Calculated properties

Crystal & Symmetry & System & Functional & Remark & Result \\
\hline
zirconium orthogermanate & P4/nbm, tetragonal & +2% biaxial strain in the (001) plane, other dimensions held & HSE06 & - & calculated smallest direct gap 5.197 eV; energy relative to the unstrained cell 13.45 meV/atom; mean in-plane stress, positive in tension 10.06 GPa \\
Ag$_5$Ti$_2$ & I4/mmm, tetragonal & - & PET-OMat-S (machine-learned potential) & - & formation energy -0.04 eV per atom \\
InNi$_8$Ca$_3$ & R3m, rhombohedral & at 5 GPa & r²SCAN & - & volume 14.0 Å³ per atom \\
CuAgGeS3 & Cm & -1.5% biaxial strain in the (001) plane & r²SCAN & - & volume 20.0 Å³ per atom \\
Cr$_2$PbO$_5$ & P2$_1$/m, monoclinic & - & PBEsol+DMFT & not the ground state & largest lasting moment of a d shell in the paramagnet 1.895 μB; largest instantaneous moment of a d shell 2.286 μB \\
NbMoPt6 & P4/mmm & - & MVS & - & density of states within about 0.2 eV of the Fermi level 0.657 states/eV per atom; spin polarisation near the Fermi level 74.67 %; largest spin moment on one atom 2.107 μB \\
AlGa$_6$La & P4/mmm, tetragonal & +3% uniaxial strain along [110] & PET-OMat-S (machine-learned potential) & - & energy relative to the unstrained cell 1.456 meV/atom; uniaxial stress, positive in tension 0.738 GPa \\
Ga$_2$In$_2$NSb$_3$ & P4mm, tetragonal & - & GGA-PBEsol & doubtful: the cells may differ in a second way, such as a distortion that only some of them made, so their differences needn't come from the stated change & reflectance at 589 nm 68.30 %; refractive index at 589 nm 2.346; extinction coefficient at 589 nm 4.290; refractive index at 193 nm 0.764; extinction coefficient at 193 nm 2.136 \\